First-principles data

| Compound | Space group | System | Functional | Remark | Result |
|---|---|---|---|---|---|
| melt-quenched amorphous InGaZnO4 (quench rate 3 K/ps) | - | O atom (of a hydroxyl; neighbours In at 2.12 Å (which has 6 O), In at 2.14 Å (6 O); H at 0.980 Å; 0.98 Å from the defect) at interstitial H (charge +1; as a hydroxyl; nearest metals Ga at 2.5 Å, Ga at 2.5 Å, In at 2.7 Å, In at 2.7 Å and In at 3.0 Å), 1 eV broadening, energy scale calibrated to ZnO's measured peak | r²SCAN with a full core hole | such values missed their lab check; a learned potential made the glass | O K-edge XANES onset energy at σ = 0.25 Mb 533.59 eV; center of mass of the O K-edge XAS spectrum between 528 and 548 eV 539.40 eV; position of the 1st of 2 absorption peaks at the O K edge 535.4 eV; position of the 2nd of 2 oxygen K-edge absorption peaks 538.3 eV |
| gas-phase formation of a rearranged OAc⁺ ion via e⁻ + Ge(OAc)2 → Ge(OAc) + OAc⁺ + 2e⁻ | - | - | r²SCAN-D4//ωB97X-D3(BJ) | not checked against measurements | 0 K thermochemical threshold energy 11.87 eV |
| a-TiO2 with an OH site density of 4.1 sites/nm² | - | reaction O-H* + HfCp2Cl2 → O-Hf(C5H5)Cl2* + CpH (with further changes of bonds; HfCp2Cl2 = dichlorobis(cyclopentadienyl)hafnium), 1.46 nm² cell | ωB97M-V//r²SCAN+rVV10 | not checked against measurements; one patch of a glass that a learned potential made; other bonds change too | overall energy change of reaction from isolated reactants to isolated products -1.01 eV; desorption energy of the gaseous by-product 0.06 eV |
| AlPd5I2 | I4/mmm, no. 139 | r2SCAN structure | r²SCAN + spin-orbit coupling + Boltzmann transport with a constant relaxation time | the same calculation in r2SCAN missed its lab check on Hall coefficients for a constant mean free path; without dispersion, so weakly bound layers or chains may lie too far apart; so anisotropic that a polycrystal's value can lie far from the mean | ordinary Hall coefficient R_0 at 295 K in a weak field parallel to a (negative for electron-like carriers) 0.907 ×10⁻¹⁰ m³/C; normal Hall coefficient at 295 K in a weak magnetic field parallel to c (negative for n-type conduction) -15.6 ×10⁻¹⁰ m³/C; ordinary Hall coefficient R_0 in the weak-field limit at 295 K, averaged over directions (negative for electron-like carriers) -4.58 ×10⁻¹⁰ m³/C |
| Al3Ni2 | P-3m1, no. 164 | vacant aluminum site, site of multiplicity 1 and symmetry -3m. | RPBE + dilute-defect thermodynamics | the same calculation in r2SCAN missed its lab check on diffusion in compounds | apparent defect formation energy at 300 °C, stoichiometric composition 2.59 eV; apparent defect formation energy at 300 °C, 0.2 at.% excess Al 2.79 eV; apparent defect formation energy at 300 °C, 0.2 at.% excess Ni 2.24 eV |
| the gas-phase abstraction MoF5 + CH3 → MoF4 + CH3F | - | - | PW6B95-D3(BJ)//ωB97X-D3(BJ) | the same calculation in ωB97M-V missed its lab check on transition metals' reaction enthalpies | heat of reaction ΔH at 298 K -82.8 kJ/mol |
| Al(CH3)F* → AlF* + CH3* on Al/Rh-terminated RhAl(110) | - | - | optB88-vdW//rev-vdW-DF2 | this method puts whole depositions too far uphill | reaction energy with each species adsorbed separately 0.30 eV |
| indium zinc oxide (amorphous, 1 In per 3 Zn) | - | O atom (neighbours Zn at 1.92 Å (which has 3 O), Zn at 1.99 Å (4 O), Zn at 2.02 Å (4 O), In at 2.20 Å (6 O); 2.75 Å from the defect) at an O vacancy (charge +1; the missing O was bonded to 1 In and 3 Zn; nearest metals Zn at 1.6 Å, In at 2.1 Å, Zn at 2.1 Å, Zn at 2.5 Å and Zn at 3.1 Å) | r2SCAN meta-GGA | a learned potential made the glass; it may ionize in a larger cell; this form is never the stable one in HSE06 | integrated s spin density within the atom's PAW sphere 0.004 electrons; p spin population ρ_p inside the atom's PAW sphere 0.036 electrons |
| bilayer of α-In2Se3-type In2S3 (fourfold side down) sliding from AbBcA BaAcB to AbBcA CbBaC stacking | - | sites lettered from the bottom, anions in capitals | optB86b-vdW | not checked against measurements; rough, as the gap is nearly or fully closed; a layer's own planes slip at some shifts, so it may keep its form only by symmetry; sensitive to the choice of valence shells | interlayer binding energy (in AbBcA BaAcB stacking) 19.62 meV/Å²; peak interlayer shear stress (out of AbBcA BaAcB stacking) 354 MPa |
| AsH3 adsorbed on chlorinated monoclinic HfO2(-111), with 2.3 terminal Cl and 6.9 bridging Cl per nm² | - | coverage 0.76 per nm², intact | r²SCAN+rVV10 | - | shortest nonbonded distance from As of the adsorbed species to Cl of the substrate surface 3.64 angstrom; largest Δd(As-H) on adsorption -0.002 angstrom |
| initially bare Mo(110), after adsorbing 28.6 F per nm² | - | removal of one surface atom as MoF2(g), 0.84 nm² cell | rev-vdW-DF2//r²SCAN+rVV10 | not checked against measurements; a rebuilt layer, which a real surface needn't reach; an upper bound | removal energy at the easiest site found, with any ligands taken from the surface 4.42 eV |
| clean Ag(111) | - | ordered monolayer of the thiol C2H6S (R-SH → RS* + ½ H2, R = ethyl), 3.97 molecules per nm², 2 per cell | rev-vdW-DF2 | not checked against measurements; without the metal adatoms that real thiolates bind | ΔE_rxn per molecule (vs uncoated surface + gas, negative if favourable) -0.79 eV; area-normalised energy of reaction between the uncoated substrate and the vapour (negative when exothermic) -3.2 eV/nm² |
| Ru vacancy in a stack of amorphous SiO2 between Ru(0001) electrodes with 1.1 more O per nm² | - | in the electrode's outer plane at interface 1, at a site bonded to 1 O + 9 Ru, 10.5×10¹³ per cm² | HSE06 hybrid DFT | one site in one model; run without spin; a hybrid's energy for a metal is a doubtful reference; not checked against measurements | formation energy at the electrode's Fermi level (against hcp Ru) 1.14 eV |
| diamond cubic elemental silicon | - | interstitial osmium atom, charge -1, spin 1/2, about D2d symmetry, nucleus: Si with 4 Si at 2.35 to 2.36 Å, 4.48 Å from the atom with the most spin, mean of 4 alike | DD-PBE0 on HSE06 geometries | - | Voronoi spin population of the atom 0.002 electrons |
| amorphous In-Ga-Zn-O (In:Ga:Zn = 1:4:1) | - | O atom (bonded to 1 In and 3 Ga; 2.30 Å from the defect) at interstitial H (charge -1; as H on metal; nearest metals Ga at 1.6 Å, Ga at 1.7 Å, Ga at 2.9 Å, Ga at 3.1 Å and Ga at 3.2 Å) | LAK on r²SCAN geometries | such values missed their lab check; a learned potential made the glass; usually not the lowest form at this charge | nuclear quadrupole coupling constant C_Q of ¹⁷O 1.54 MHz |
| hydroxylated m-ZrO2(-111) slab with 4.5 bridge-bonded OH per nm² of surface | - | surface O atom (bonded to H and Zr, and to Mo of the adsorbate; 0.8 Å above the adsorbate-free surface's top heavy atom) beside intact adsorbed MoO2Cl2, coverage 0.75 per nm² | r²SCAN+rVV10 | a bond of the surface opens | interatomic distance between bonded O and H atoms 0.96 angstrom; interatomic distance between bonded O and Zr atoms 2.14 angstrom; O–Mo bond length to the adsorbate 2.19 angstrom |
| Al adatom on freestanding monolayer 1T-HfS2 | - | - | dielectric-dependent range-separated hybrid r²SCAN | a further charge may be stable | thermodynamically stable charge state with the Fermi level at mid-gap 1 e; maximum stable defect charge q_max 2 e; lowest thermodynamically stable charge state 0.00 e |
| Si(001)-(2×1)-Cl surface | - | reaction SiH4(g) + Cl* → H* + SiH3Cl(g) (exchange with a surface group; the two bonds swap partners) at a surface Ge atom next to Ge, 2.36 nm² cell | r²SCAN+rVV10 | not checked against measurements; a higher saddle may lie on the way; includes a rearrangement after desorption; other bonds change too; the saddle covers only a later part of the step | maximum uphill energy along the full pathway through desorption, from any state to any later one 1.37 eV |
| amorphous Si3N4 surface with 4.3 NH2 nm⁻² and 4.3 NH nm⁻² | - | reaction [C5H7O2]* + MoO2Cl2 → Cl* + [C5H7O2]MoO2Cl at a full inhibitor layer of acetylacetone (enol) (bound by Hacac + NH2* → C5H7O2* + NH3; 3.4 per nm²), less one molecule per cell,, 1.16 nm² cell, gas at 10 Pa | transition-state theory on ωB97M-V//r²SCAN+rVV10 | not checked against measurements; its edge-sharing tetrahedra may be unusually reactive; one patch of a glass that a learned potential made; the slab has a lower form; with estimated vibrations | log10 of the net rate per site in s⁻¹ at 250 °C, for this reaction in the absence of competing ones -17.8; log10 of the net rate per site in s⁻¹ at 400 °C, for this reaction in the absence of competing ones -14.1; log10 of the net rate per site in s⁻¹ at 550 °C, for this reaction in the absence of competing ones -11.8 |
| hydroxylated α-Al2O3(0001), with 15.3 bridging OH per nm² | - | reaction (O)2AlMe* + H2O → (O)2Al(OH)* + CH4 (co-reactant's ligand exchange; following O-H* + AlMe3 → O-AlMe2* + CH4 and then O-H* + O-AlMe2* → (O)2AlMe* + CH4; the grafted Al is bonded to one Al, two O and one OH of the surface), 1.37 nm² cell | transition-state theory on rev-vdW-DF2//r²SCAN+rVV10 | r2SCAN+rVV10 missed its lab check on barriers; a higher saddle may lie on the way | log₁₀ of the rate of crossing the barrier from the gas, per free site, in s⁻¹, at p = 1 Torr and T = 100 °C -6.4; log₁₀ of the rate of crossing the barrier from the gas, per free site, in s⁻¹, at p = 1 Torr and T = 200 °C -4.7; log₁₀ of the rate of crossing the barrier from the gas, per free site, in s⁻¹, at p = 1 Torr and T = 300 °C -3.6; log₁₀ of the rate of crossing the barrier from the gas, per free site, in s⁻¹, at p = 1 Torr and T = 400 °C -2.7; log10 k_ads→TS (k in s⁻¹) at 100 °C -4.0; log10 k_ads→TS (k in s⁻¹) at 200 °C -0.7 |
| clean Ru(0001) | - | reaction [C2H5O]* + Ru(tmm)(CO)3 → [C2H5O]Ru(tmm)(CO)2* + CO (Ru(tmm)(CO)3 = tricarbonyl(trimethylenemethane)ruthenium) at a full inhibitor layer of ethanol (bound by EtOH → C2H5O* + ½ H2; 5.7 per nm²), 1.57 nm² cell, gas at 10 Pa | transition-state theory on r²SCAN+rVV10 | not checked against measurements; from a constrained structure, not a true saddle; the final products' energy is unknown; with estimated vibrations | log10 of the net rate per site in s⁻¹ at 150 °C, for this reaction in the absence of competing ones -40.8; log10 of the net rate per site in s⁻¹ at 250 °C, for this reaction in the absence of competing ones -33.3; log10 of the net rate per site in s⁻¹ at 350 °C, for this reaction in the absence of competing ones -28.1 |
| Nb (columbium) | Im-3m, no. 229 | jump of one solute Ge atom into a neighboring Nb vacancy, 2.86 Å jump with fractional vector 0.5, 0.5, 0.5 | RPBE | not checked against measurements | forward hop barrier 0.56 eV |
| Al(N(CH3)2)2Cl adsorbed on a (110)-oriented, aluminum-terminated Al3Ta substrate | - | - | detailed balance with unit sticking on r²SCAN+rVV10//rev-vdW-DF2 | the same calculation in rev-vdW-DF2 missed its lab check on binding energies | log10 of the rate constant for desorption in s⁻¹ at 200 °C -14.6; log10 of the rate constant for desorption in s⁻¹ at 300 °C -8.6; log10 of the rate constant for desorption in s⁻¹ at 400 °C -4.4 |
| an isolated pair of neutral Kr and Lu atoms | - | lowest electronic state found, positive if the Lu end is positive | scalar-relativistic r²SCAN | - | dipole moment at a separation of 0.35 Å -1.42 D; dipole moment at a separation of 0.4 Å 0.76 D; dipole moment at a separation of 0.45 Å 2.88 D; dipole moment at a separation of 0.5 Å 0.92 D; dipole moment at a separation of 0.6 Å -2.44 D; dipole moment at a separation of 0.7 Å -2.64 D |
| Mn dopant at the coincidence-site-lattice interface between Cu(111) and two stacked graphene sheets | - | one solute atom per 0.66 nm², matched at 12:13 surface cells, rotated by 16.1°, graphene strained by -1.5% and -1.5% | r²SCAN+rVV10 | not checked against measurements; an idealized interface, with no sites tried inside the graphene | segregation energy at the preferred site with respect to the substitutional position in bulk Cu (negative = exothermic) -0.08 eV |
| hydrogen interstitial near the heterointerface of an amorphous ZrO2 film on amorphous Al2O3 | - | 3.3 Å into the amorphous ZrO2 from interface 1, bonded to 1 O at charge +1, bonded to 2 Zr at charge -1 | HSE06 hybrid DFT | one site in one model; one charge is only metastable; the glass itself may hold the carrier; this method missed its lab check; includes rebonding | ε_vert(0→+1) − E_VBM(a-ZrO2) 0.16 eV; structural relaxation energy after vertical charging, q = 0 to q = +1 5.65 eV; mass-weighted displacement ΔQ between charge states +1 and 0 4.4 amu^½ Å |
| hexagonal germanium(IV) oxide | - | fluorine on the oxygen site, charge 0, spin 1/2, about C1 symmetry, nucleus: O with 2 Ge at 1.73 to 1.76 Å, 3.42 Å from the atom with the most spin | r²SCAN on HSE06 geometries | this charge is never the stable one; in a test radical the isotropic part was over 25% off the all-electron value | ¹⁷O Fermi contact term -17.9 MHz; ¹⁷O anisotropic HFCC A_aniso (A∥ = A_iso + 2A_aniso) -0.88 MHz |
| EI fragmentation Zr(CF3)Cl3 + e⁻ → [CF3]⁺ + ZrCl3 + 2e⁻ (gas phase) | - | - | PBE0-D3(BJ)//ωB97X-D3(BJ) | not checked against measurements | 0 K thermochemical threshold energy 11.74 eV |
| a-SiO2 with an OH site density of 4.1 sites/nm² | - | reaction [C4H10O3P]* + Mo(cht)(CO)3 → [C4H10O3P]Mo(cht)(CO)2* + CO (Mo(cht)(CO)3 = tricarbonyl(cycloheptatriene)molybdenum) at a full inhibitor layer of butylphosphonic acid (bound by BuPO3H2 + OH* → PC4H10O3* + H2O; 3.4 per nm²), 1.45 nm² cell | HSE06-D3(BJ)//r²SCAN+rVV10 | not checked against measurements; one patch of a glass that a learned potential made; the separated products may be too high; the slab has a lower form | overall energy change of reaction from isolated reactants to isolated products 1.36 eV |
| the gas-phase ion-pair formation e⁻ + ZnMe(CH2tBu) → Zn(CH2tBu)⁺ + CH3⁻ + e⁻ | - | - | ωB97M-V//ωB97X-D3(BJ) | not checked against measurements | 0 K thermochemical threshold energy 9.82 eV |
| TiO2 (anatase, 16 f.u.) with Ti partially replaced by 1 Ga and 1 P | - | lowest arrangement found, stress-free, space group P1, the ideal anatase cell's axes a ≤ b | r²SCAN+rVV10 | not checked against measurements; includes local shifts around the defects | average polar displacement of Ti along a 0.010 angstrom; mean Ti polar displacement ⟨u_b⟩ 0.006 angstrom; average polar displacement of Ti along c 0.011 angstrom |
| the gas-phase reaction CH3CH(CH3)NCHCHNH → CH3CHCH2 + NHCHCHNH | - | - | PBE0-D3(BJ) | not checked against measurements | ΔH_rxn at 298 K 105.0 kJ/mol; ΔS_rxn (298 K, 1 bar) 170 J/(mol K) |